DFT results

We ran DFT (PBEsol) on CuSe2 [Pnnm] (+0.8% biaxial strain in the (001) plane) and found that its longest distance from Se to its first shell of neighbours is 2.545 Å and its strain normal to the (001) plane is -0.910 %.
We ran PW91 on L12 ZrRh3 and found that its formation energy is -0.70 eV per atom.